Calculated properties

Calculations on the (110) surface of α-Rb2Te (Pnma) (9.4 Å film) with BEEF-vdW (remark: doubtful: it includes the strain energy of another functional's geometry) yield a surface energy of 0.2 J m-2.
Calculations on the (1 0 0) surface of As3Ba2Ta (Cmcm, #63) (19.2 Å thick film) with DFT (r2SCAN) yield a surface energy of 0.6 J m-2.
With DFT (PBEsol), we obtain for the (10-10) surface of AlO3Si (P-31m, #162) (8.2 Å thick film) a surface energy of 1.5 J m-2.
With PET-OMat-S (machine-learned potential), we obtain for the (0 1 0) surface of GeNiP3 (Cc, #9) (5.3 Å thick film) a surface energy of 0.8 J m-2.
Calculations on the (1 1 0) surface of Mo3Ti (Fm-3m, #225) (11.0 Å thick film) with SCAN+rVV10 (remark: doubtful: it includes the strain energy of another functional's geometry) yield a surface energy of 3.0 J m-2.
Calculations on the (100) surface of AuCu2Zn (I4/mmm) (7.5 Å film) with DFT (r2SCAN) yield a surface energy of 1.4 J m-2.
Calculations on the (0 1 0) surface of Au9Sn (C2/m, #12) (6.2 Å thick film) with hybrid DFT (HSE06) (remark: doubtful: it includes the strain energy of another functional's geometry) yield a surface energy of 0.9 J m-2.
With PET-OMat-S (machine-learned potential), we obtain for the (1 1 0) surface of Ag4Au4Pt (I4/mmm, #139) (12.1 Å thick film) a surface energy of 0.8 J m-2.
With PET-MAD-S 1.6 (machine-learned potential), we obtain for the (110) surface of TiAgZnIn (P4mm) (8.4 Å film) a surface energy of 1.2 J m-2.
Calculations on the (10-11) surface of TaNb6Co6 (R-3m) (12.6 Å film) with hybrid DFT (HSE06) (remark: doubtful: it includes the strain energy of another functional's geometry) yield a surface energy of 3.1 J m-2.
With DFT-LDA, we obtain for the (1 0 1) surface of Ni2Se2Tl (I4/mmm, #139) (11.0 Å thick film) (remark: doubtful: it includes the strain energy of another functional's geometry) a surface energy of 0.7 J m-2.
Calculations on the (0 1 0) surface of O6SnSr2Zr (P21/c, #14) (5.8 Å thick film) with hybrid DFT (HSE06) yield a surface energy of 1.1 J m-2.
With DFT (PBEsol), we obtain for the (11-20) surface of AlAs4Ga3 (P3m1, #156) (6.0 Å thick film) a surface energy of 0.7 J m-2.
Calculations on the (0001) surface of Cr3Fe (R-3m, #166) (5.6 Å thick film) with MEAM (force field) yield a surface energy of 2.4 J m-2.
With DFT (PBEsol), we obtain for the (0 1 0) surface of CuRb2Se4Ta (Fddd, #70) (6.9 Å thick film) a surface energy of 0.2 J m-2.
With DFT-LDA, we obtain for the (001) surface of CsBeF3 (P212121) (6.5 Å film) (remark: doubtful: it includes the strain energy of another functional's geometry) a surface energy of 0.2 J m-2.